Simulation summary

r2SCAN+D3(BJ) predicts that monoclinic Ti2TeSe6 (C2/m) has a mean interlayer distance of 6.187 Å. r2SCAN+D3(BJ) gives monoclinic NbW2S5Te (Cm) a mean interlayer distance of 6.321 Å. r2SCAN+D3(BJ) predicts that BiSb3SeTe5 (Cm) has a mean interlayer distance of 10.26 Å. r2SCAN+D3(BJ) predicts that monoclinic IrPt2S6 (C2/m) has a mean interlayer distance of 5.310 Å. r2SCAN+D3(BJ) gives monoclinic MoReS3Te (Pm) a mean interlayer distance of 6.534 Å. r2SCAN+rVV10 predicts that SnFBr (P21/m) has a mean interlayer distance of 5.489 Å. r2SCAN+D3(BJ) gives monoclinic Ge3As2P (C2/m) a mean interlayer distance of 6.707 Å. r2SCAN+rVV10 predicts that monoclinic SnMoSe4 (Cm) has a mean interlayer distance of 6.058 Å. r2SCAN+D3(BJ) predicts that monoclinic TaMo3ReS10 (Cm) has a mean interlayer distance of 6.152 Å. HSE06+D3 predicts that ZrSnS4 (Cm) has a mean interlayer distance of 6.086 Å. r2SCAN+D3(BJ) predicts that monoclinic Hf4NbS10 (C2/m) has a mean interlayer distance of 5.868 Å. r2SCAN+rVV10 predicts that monoclinic MnNb2S6 (C2/m) (remark: not the ground state) has a mean interlayer distance of 5.940 Å. r2SCAN+D3(BJ) predicts that monoclinic Hf3SnSe6Te2 (Cm) has a mean interlayer distance of 6.434 Å. rVV10 gives monoclinic VSnPt2Se8 (C2/m) a mean interlayer distance of 5.455 Å. rVV10 gives monoclinic ordered VSnS1.5Se2.5 (Cm) a mean interlayer distance of 5.889 Å. r2SCAN+D3(BJ) predicts that monoclinic Ti2VSn2S10 (C2/m) has a mean interlayer distance of 5.790 Å. HSE06+D3 predicts that ScBiSb2Se6 (Cm) has a mean interlayer distance of 9.719 Å. r2SCAN+D3(BJ) predicts that monoclinic ordered Sb2SSe0.5Te1.5 (Cm) has a mean interlayer distance of 9.850 Å. r2SCAN+rVV10 gives GeBiGaTe4 (C2/m) a mean interlayer distance of 13.72 Å. r2SCAN+D3(BJ) gives monoclinic TaSn2Se6 (C2/m) a mean interlayer distance of 6.237 Å. r2SCAN+D3(BJ) gives monoclinic ZrSeTe (C2/m) a mean interlayer distance of 6.523 Å. r2SCAN+D3(BJ) gives monoclinic titanium dibromide (TiBr2) (C2/m) a mean interlayer distance of 6.686 Å. HSE06+D3 predicts that monoclinic Ga3TeSeS (Cm) has a mean interlayer distance of 8.414 Å. r2SCAN+D3(BJ) gives monoclinic Zr2Sn3S5Se5 (Cm) a mean interlayer distance of 6.092 Å.